formula	symmetry	system	functional	remark	result
Li₂BaTiO₄	I-42m, #121	-0.75% [001] uniaxial strain	DFT (r2SCAN)	-	strain energy per atom 0.233 meV per atom; applied uniaxial stress (σ > 0 for tension) -0.759 GPa
MgTe	R3m, #160	+1% (0001) biaxial strain, out-of-plane dimension fixed	DFT-PBEsol	-	strain energy per atom 1.693 meV per atom; mean biaxial stress (tension positive) 0.798 GPa
ScGaN2	R-3m	+1% uniaxial strain along [0001]	WC	-	strain energy per atom 1.274 meV per atom; applied uniaxial stress (σ > 0 for tension) 3.955 GPa
L10 AuCu	P4/mmm	-2.4% uniaxial strain along [001]	DFT (r2SCAN)	doubtful: the k-mesh, or the interpolation on it, may be too coarse	strain energy per atom 1.726 meV per atom; applied uniaxial stress (σ > 0 for tension) -0.238 GPa
PbAt2	P63mc	+1.2% uniaxial strain along [11-20]	r²SCAN+rVV10	-	strain energy per atom 0.381 meV per atom; applied uniaxial stress (σ > 0 for tension) 0.228 GPa
Sr₂MgSb₂	Cmc2₁, #36	-2.4% [001] uniaxial strain	DFT (r2SCAN)	-	strain energy per atom 1.670 meV per atom; applied uniaxial stress (σ > 0 for tension) -0.638 GPa
ZrCoAs	F-43m, #216	(001)-plane biaxial strain: -2.4%	DFT-PBEsol	-	strain energy per atom 20.42 meV per atom; mean biaxial stress (tension positive) -8.754 GPa
GaAl₃As₂PSb	Pm, #6	(001)-plane biaxial strain: -0.5%	DFT-PBEsol	-	strain energy per atom 0.552 meV per atom; mean biaxial stress (tension positive) -0.753 GPa
RuPSe	P2₁/c, #14	(001)-plane biaxial strain: +2.25%	DFT-PBEsol	-	strain energy per atom 19.70 meV per atom; mean biaxial stress (tension positive) 8.380 GPa
RbInSe	Cmcm, #63	under uniaxial strain of +2% in the [010] direction, other dimensions fixed	MACE-MPA-0 (machine-learned potential)	-	strain energy per atom 1.678 meV per atom; applied uniaxial stress (σ > 0 for tension) 0.730 GPa
GeBi2Te4	R-3m	-1% uniaxial strain along [0001]	rVV10	-	strain energy per atom 0.358 meV per atom; applied uniaxial stress (σ > 0 for tension) -0.361 GPa
chalcopyrite ZnSiN₂	-	(001)-plane biaxial strain: +1%	DFT-PBEsol	-	strain energy per atom 1.526 meV per atom; mean biaxial stress (tension positive) 2.675 GPa
InAl₂As₃	Imm2, #44	(001)-plane biaxial strain: -2.4%	PET-MAD-S 1.6 (machine-learned potential)	-	strain energy per atom 8.613 meV per atom; mean biaxial stress (tension positive) -2.404 GPa
CsBi₂F₇	Cmmm, #65	-0.75% [001] uniaxial strain	SOGGA	-	strain energy per atom 0.620 meV per atom; applied uniaxial stress (σ > 0 for tension) -0.949 GPa
hexagonal CdTe	-	+0.5% [0001] uniaxial strain	DFT-PBEsol	-	strain energy per atom 0.106 meV per atom; applied uniaxial stress (σ > 0 for tension) 0.283 GPa
anatase (TiO₂)	-	+0.8% [001] uniaxial strain	Buckingham (force field)	-	strain energy per atom 0.373 meV per atom; applied uniaxial stress (σ > 0 for tension) 1.321 GPa
NaSrAlH₆	F-43m, #216	+1.5% shear, axes [001] and [110]	r²SCAN+D4	-	strain energy per atom 0.214 meV per atom; shear stress σ_s 0.413 GPa
CdZnSSe	P3m1	-2.4% biaxial strain in the (0001) plane	DFT (LDA)	-	strain energy per atom 10.46 meV per atom; mean biaxial stress (tension positive) -3.030 GPa
B₃As₂Sb	Imm2, #44	(010)-plane biaxial strain: -2.4%	DFT-PBEsol	-	strain energy per atom 17.78 meV per atom; mean biaxial stress (tension positive) -8.142 GPa
cristobalite-type PNO	I2₁2₁2₁, #24	-3% (010) biaxial strain, out-of-plane dimension fixed	DFT-PBEsol	-	strain energy per atom 13.30 meV per atom; mean biaxial stress (tension positive) -5.703 GPa
ZrAgGa₂	P4/mmm, #123	(001)-plane biaxial strain: +3%	DFT (LDA)	doubtful	strain energy per atom 15.42 meV per atom
β-MoSi2	P6222	+5.4% shear strain between [1-100] and [0001]	AM05	-	strain energy per atom 18.01 meV per atom; shear stress σ_s 8.102 GPa
SrHfO₃	Cmcm, #63	(001)-plane biaxial strain: +1%	PET-MAD-S 1.6+D3(BJ) (machine-learned potential)	-	strain energy per atom 2.619 meV per atom; mean biaxial stress (tension positive) 3.105 GPa
InGa₂P₃	I-4m2, #119	+2.4% (001) biaxial strain, out-of-plane dimension fixed	DFT (r2SCAN)	-	strain energy per atom 13.18 meV per atom; mean biaxial stress (tension positive) 3.917 GPa
beta-PbO2	P42/mnm	+1.5% biaxial strain in the (110) plane, other dimensions held	DFT (r2SCAN)	-	strain energy per atom 7.706 meV per atom; mean biaxial stress (tension positive) 5.599 GPa
Cd₅Se₃Te₂	R3m, #160	-0.75% [0001] uniaxial strain	DFT (r2SCAN)	-	strain energy per atom 0.300 meV per atom; applied uniaxial stress (σ > 0 for tension) -0.410 GPa
CdHgSTe	R3m, #160	(10-10)-plane biaxial strain: -3.6%	MACE-MPA-0 (machine-learned potential)	-	strain energy per atom 15.72 meV per atom; mean biaxial stress (tension positive) -2.163 GPa
HfSeTe	P3m1, #156	(0001)-plane biaxial strain: +2%	r²SCAN+D3(BJ)	-	strain energy per atom 7.615 meV per atom; mean biaxial stress (tension positive) 2.202 GPa
Y2ZrScP2	Immm	+1.6% biaxial strain in the (001) plane	PET-OMAD-S (machine-learned potential)	-	strain energy per atom 5.827 meV per atom; mean biaxial stress (tension positive) 2.761 GPa
WC-type NbN	-	-1% [11-20] uniaxial strain	hybrid DFT (HSE06)	-	strain energy per atom 1.961 meV per atom; applied uniaxial stress (σ > 0 for tension) -5.850 GPa
InAlPAs	R3m, #160	+1% (0001) biaxial strain, out-of-plane dimension fixed	PET-MAD-S 1.6 (machine-learned potential)	-	strain energy per atom 2.468 meV per atom; mean biaxial stress (tension positive) 1.582 GPa
InAlP2	P-4m2	+1% biaxial strain in the (001) plane	vdW-DF2	-	strain energy per atom 1.429 meV per atom; mean biaxial stress (tension positive) 0.946 GPa